Q: What does HSE06 hybrid DFT give for Cu₂F₃ (No. 44)?
A: The calculated band gap is 0.00 eV.